Computed values

3C-SiC (F-43m) with Ga on 6.25% of the Si sites (3.0×10²¹ cm⁻³) (periodic array of neutral dopants, at the undoped r2SCAN lattice, no spin-orbit coupling) was studied in TASK on r²SCAN geometries (remark: not checked against measurements), where its Fermi level below the valence band edge (undoped host with as many holes in jellium) equals 0.273 eV. A Hf atom (in Cl3Hf; bonded to 3 Cl, and to N and 2 O of the surface) of the adsorbed product of the step N-H* + HfCl4 → N-HfCl3* + HCl on aminated m-HfO2(001) surface with bridging NH2 and bridging OH coverages of 3.8 and 3.8 nm⁻², respectively (adsorption density 0.95 nm⁻²) was studied in r²SCAN on r²SCAN+rVV10 geometries (remark: the surface is metastable, as it has a lower form; the product may have lower forms), where its Bader charge of Hf (ground state) equals 2.46 e, its Bader charge of Hf (with the core hole, counting its charge) equals 2.50 e and its adsorbate's gain of Bader electrons with the core hole (which overstates the charge transfer) equals 0.45. CO(ads) on PtSi(011) (b < a < c setting) with outermost Si layer was studied in detailed balance with unit sticking on optB88-vdW//rev-vdW-DF2 (remark: the same calculation in rev-vdW-DF2 missed its lab check on binding energies), where its log10 of the desorption rate constant in s⁻¹ (200 °C) equals 9.5, its log10 of the desorption rate constant in s⁻¹ (300 °C) equals 10.5 and its log10 of the desorption rate constant in s⁻¹ (400 °C) equals 11.1. Within ωB97X-D3(BJ), the gas-phase protolysis Ir(MeCp)(cod) + HI → Ir(cod)I + MeCpH (MeCpH: 1-methylcyclopentadiene, cod: 1,5-cyclooctadiene) is found to have a Ir-C distance (reacting bond in the first reactant) of 2.20 Å, a Ir-C Mayer bond order (reacting bond in the first reactant) of 1.95, a Hirshfeld charge on the Ir in the first reactant of 0.19 e, a H-I distance (reacting bond in the second reactant) of 1.61 Å and a H-I Mayer bond order (reacting bond in the second reactant) of 0.99. Within GGA-PBEsol, CdTe in F-43m (in tension along [100], other stresses relaxed) (remark: the same calculation in r2SCAN missed its lab check; in r2SCAN an instability sets in before the peak) is found to have an ideal tensile strength (first peak of the true stress) of 12.0 GPa. wurtzite-type ZnO with magnesium substituted on 16.7% of the cation sites ((0001) film, -3% biaxial strain, one Zn40Mg8O48 SQS) was studied in GGA-PBEsol (remark: not checked against measurements), where its longitudinal sound speed along c at open circuit equals 7.17 km/s. An O atom (bonded to 3 In; 3.67 Å from the defect) at interstitial H (charge +1; as a hydroxyl; nearest metals In at 2.3 Å, Ga at 2.4 Å, In at 2.5 Å, Ga at 2.6 Å and Ga at 2.9 Å) in InGaZnO4 with an amorphous structure was studied in LAK on r²SCAN geometries (remark: such values missed their lab check; a learned potential made the glass), where its quadrupole coupling C_Q of ¹⁷O equals 4.40 MHz. Within PBEsol + Boltzmann transport with a constant mean free path, CrB-type SrSi in Cmcm (r2SCAN structure, axes c < a < b) (remark: the same calculation in r2SCAN missed its lab check; the mean Hall coefficient's sign depends on the scattering that is assumed; so anisotropic that a polycrystal's value can lie far from the mean) is found to have an ordinary weak-field Hall coefficient at 295 K (negative if electron-like) (field along a) of -14.9 ×10⁻¹⁰ m³/C, an ordinary weak-field Hall coefficient at 295 K (negative if electron-like) (field along b) of 8.90 ×10⁻¹⁰ m³/C, an ordinary weak-field Hall coefficient at 295 K (negative if electron-like) (field along c) of 0.613 ×10⁻¹⁰ m³/C and an ordinary weak-field Hall coefficient at 295 K (negative if electron-like) (averaged over directions) of -1.79 ×10⁻¹⁰ m³/C. Within ωB97M-V//ωB97X-D3(BJ), the abstraction reaction TaF5 + SiH3 → TaF4 + SiH3F in the gas phase (remark: this method missed its lab check on activation energies; strong spin-orbit coupling is left out) is found to have an activation enthalpy at 298 K (from separated reactants, doublet path) of 5.8 kJ/mol. Mo-site-doped 2H-MoSe2 (P63/mmc) with an atomic ratio Nb/(Mo + Nb) of 2% (3.2×10²⁰ cm⁻³) (layered bulk, periodic dopants (q = 0), undoped r2SCAN+rVV10 cell, w/o SOC) was studied in TASK on r²SCAN+rVV10 geometries (remark: the same calculation in HSE06 missed its lab check), where its calculated change in the band gap (undoped host with as many holes in jellium) equals 0.003 eV, its optical effective mass (undoped host with as many holes in jellium) equals 0.911 m_e and its unscreened plasma energy (undoped host with as many holes in jellium) equals 0.699 eV. C on Ga's site in alpha-Ga2O3 in R-3c (charge +1, C relaxed off the site) was studied in HSE, where its on-site force constant of C (softest direction) equals 24.7 eV/Å², its on-site force constant of C (intermediate direction) equals 69.4 eV/Å² and its on-site force constant of C (stiffest direction) equals 69.4 eV/Å². Within binary-encounter-Bethe (BEB) theory on Hartree-Fock orbitals with an ωB97M-V threshold, gaseous Si(OH)(OMe)2 (name: hydroxodimethoxosilicon) (remark: not checked against measurements) is found to have a total electron-impact ionization cross section at 8 eV of 0.0366 Å², a total electron-impact ionization cross section at 10 eV of 0.289 Å², a total electron-impact ionization cross section at 12 eV of 0.517 Å², a total electron-impact ionization cross section at 15 eV of 1.29 Å², a total electron-impact ionization cross section at 20 eV of 3.53 Å² and a total electron-impact ionization cross section at 30 eV of 7.60 Å².